DFT results

* Th2AsN2 in I4/mmm: PBE ρ 8.83 g cm⁻³, formation energy with respect to competing phases -49 meV per atom, cohesive energy 6.70 eV/atom, total density of states (TDOS) at E_F 0.37 per eV per atom
* TiWC2 in P63/mmc: PBEsol ρ 10.67 g cm⁻³, total density of states (TDOS) at E_F 0.10 per eV per atom
* BaHg in Pm-3m: r²SCAN ρ 7.77 g cm⁻³, formation energy with respect to competing phases -46 meV per atom, cohesive energy 1.84 eV/atom, total density of states (TDOS) at E_F 0.69 per eV per atom
* lithium orthoniobate (Li3NbO4) in I-43m: r2SCAN+rVV10 ρ 4.03 g cm⁻³, formation energy with respect to competing phases -39 meV per atom, cohesive energy 5.54 eV/atom
* RbCuS in Cmcm: r2SCAN+rVV10 ρ 3.74 g cm⁻³, formation energy with respect to competing phases 35 meV per atom, cohesive energy 3.50 eV/atom
* sodium tetrathiovanadate (Na3VS4) in P-43n: r2SCAN+rVV10 ρ 2.11 g cm⁻³, formation energy with respect to competing phases 88 meV per atom, cohesive energy 3.73 eV/atom
* AgSnBSe4 in Pc: r2SCAN+rVV10 ρ 5.41 g cm⁻³, cohesive energy 3.64 eV/atom
* LaPtSn3 in I4mm: r²SCAN ρ 8.88 g cm⁻³, cohesive energy 4.58 eV/atom, total density of states (TDOS) at E_F 0.253 per eV per atom
* Ti2Be17 in R-3m: r²SCAN ρ 2.48 g cm⁻³, formation energy with respect to competing phases -36 meV per atom, cohesive energy 4.10 eV/atom, total density of states (TDOS) at E_F 0.19 per eV per atom; vs expt.: density = 2.46 g/cm³ (rhombohedral, X-ray density)
* Li2RuONCl5 in Pmn21: r²SCAN ρ 2.76 g cm⁻³, formation energy with respect to competing phases 25 meV per atom, cohesive energy 3.56 eV/atom
* RhAu3Cd4 in P4/mmm: LDA ρ 13.91 g cm⁻³, total density of states (TDOS) at E_F 0.30 per eV per atom
* Ca2RhH5 in P4/mmm: r²SCAN ρ 3.33 g cm⁻³, formation energy with respect to competing phases 96 meV per atom, cohesive energy 3.24 eV/atom, total density of states (TDOS) at E_F 0.21 per eV per atom; vs expt.: Ca2RhH5 (fluorite-type metal lattice, Fm-3m): density = 3.4 g/cm³
* Heusler LuPd2Pb in Fm-3m: r²SCAN ρ 12.78 g cm⁻³, formation energy with respect to competing phases 11 meV per atom, cohesive energy 4.56 eV/atom, total density of states (TDOS) at E_F 0.41 per eV per atom
* VFeP in F-43m: r²SCAN ρ 6.13 g cm⁻³, formation energy with respect to competing phases 64 meV per atom, cohesive energy 4.88 eV/atom
* potassium pentavanadate (K3V5O14) in P31m: r2SCAN+rVV10 ρ 3.14 g cm⁻³, formation energy with respect to competing phases -8 meV per atom, cohesive energy 5.63 eV/atom
* palladium selenite (PdSeO3) in C2/m: r2SCAN+rVV10 ρ 5.34 g cm⁻³, formation energy with respect to competing phases 7 meV per atom, cohesive energy 3.84 eV/atom
* magnesium nitride chloride (Mg2NCl) in I-42d: r²SCAN ρ 2.31 g cm⁻³, cohesive energy 3.65 eV/atom
* PtGeTe3 in R3m: optB86b-vdW ρ 8.28 g cm⁻³, formation energy with respect to competing phases 26 meV per atom, total density of states (TDOS) at E_F 0.33 per eV per atom
* SrN2 in I4/mmm: r²SCAN ρ 4.23 g cm⁻³, total density of states (TDOS) at E_F 0.48 per eV per atom
* Mg3B4 in Immm: r²SCAN ρ 2.49 g cm⁻³, cohesive energy 4.33 eV/atom, total density of states (TDOS) at E_F 0.163 per eV per atom
* LiYSe2 in Cm: r2SCAN+rVV10 ρ 4.59 g cm⁻³, formation energy with respect to competing phases 17 meV per atom, cohesive energy 4.79 eV/atom
* Na3AuSe2 in R-3c: r2SCAN+rVV10 ρ 4.65 g cm⁻³, formation energy with respect to competing phases -31 meV per atom, cohesive energy 3.10 eV/atom
* rubidium tin bromide (RbSnBr3) in Pmc21: r2SCAN+rVV10 ρ 4.00 g cm⁻³, formation energy with respect to competing phases 38 meV per atom, cohesive energy 3.05 eV/atom
* MoGaGe2 in P42/mnm: r²SCAN ρ 6.85 g cm⁻³, cohesive energy 4.07 eV/atom, total density of states (TDOS) at E_F 0.089 per eV per atom